{"compound": "GaB2P3", "space_group": "P3m1", "method": "r²SCAN", "E_form [eV atom⁻¹]": -0.26}
{"compound": "zinc hexafluorotitanate (ZnTiF6)", "space_group": "Fm-3m, no. 225", "system": "(001) plane strained biaxially by +3%, remaining dimensions unchanged", "method": "HSE06", "calculated bandgap [eV]": 6.69}
{"compound": "stannite-type Cu2HgGeS4", "system": "biaxially strained by +0.5% in the (110) plane", "method": "GAM", "strain energy [meV/atom]": 0.249, "mean in-plane stress σ∥ (positive = tensile) [GPa]": 0.516}
{"compound": "MnAu2Ga", "space_group": "Fm-3m, no. 225", "system": "uniaxial strain ∥ [110]: +1.2%", "method": "HISS", "calculated bandgap [eV]": 0.00}
{"compound": "Ba3SrNb2O9", "space_group": "P-3m1, no. 164", "method": "PBEsol", "remark": "without LO-TO splitting", "top zone-centre optical mode [cm⁻¹]": 820}
{"compound": "Al2BP3", "space_group": "Imm2, no. 44", "system": "biaxially strained by +0.75% in the (001) plane", "method": "SOGGA11", "cell volume per atom [Å³/atom]": 17.2}
{"compound": "K2TiRuC6", "space_group": "Fm-3m, no. 225", "method": "SevenNet-0 (machine-learned potential)", "B0 [GPa]": 126}
{"compound": "Al4NP3", "space_group": "Cm, no. 8", "method": "SOGGA", "cell volume per atom [Å³/atom]": 17.3}
{"compound": "potassium niobate (KNbO3)", "space_group": "Amm2, no. 38", "system": "biaxially strained by -1.2% in the (001) plane", "method": "PBEsol", "strain energy [meV/atom]": 3.997, "mean in-plane stress σ∥ (positive = tensile) [GPa]": -4.207}
{"compound": "Sn2Pt2S4TeSe3", "space_group": "Cm, no. 8", "method": "r²SCAN+D3(BJ)", "hole effective mass mh* harmonically averaged over directions [m0]": 0.748, "maximum zone-centre vibrational frequency of the computational cell [cm⁻¹]": 313.4, "mixing energy relative to SnPtS2Te2 and SnPtS2Se2 in the P2/m structure [meV/atom]": 2.832}
{"compound": "ZnIn2SnO6", "space_group": "R3", "method": "r²SCAN", "hole effective mass mh* harmonically averaged over directions [m0]": 2.038}
{"compound": "Hf2SnPtSe8", "space_group": "P2/m", "system": "+1.2% uniaxial strain along [100]", "method": "rVV10", "minimum optical phonon frequency ω_min at the Γ point (imaginary modes negative) [cm⁻¹]": -55.58}
{"compound": "Sn5GeSi2C2", "space_group": "Cm, no. 8", "method": "LAK", "remark": "doubtful: it includes the strain energy of another functional's geometry", "mixing energy relative to Sn5GeSi4 and Sn5GeC4 in the Imm2 structure [meV/atom]": 76.70}
{"compound": "AlB2-type titanium diboride", "system": "(10-10) plane strained biaxially by +2.4%, remaining dimensions unchanged", "method": "r²SCAN", "remark": "without LO-TO splitting", "top zone-centre optical mode [cm⁻¹]": 874}
{"compound": "LaSc4", "space_group": "I4/mmm", "system": "+1.2% uniaxial strain along [001]", "method": "LDA", "calculated bandgap [eV]": 0.00}
{"compound": "Mg6CdO7", "space_group": "I4/mmm, no. 139", "system": "with the lattice vectors of Mg6ZnO7", "method": "PBEsol", "calculated lowest direct band-gap energy E_dir [eV]": 3.436}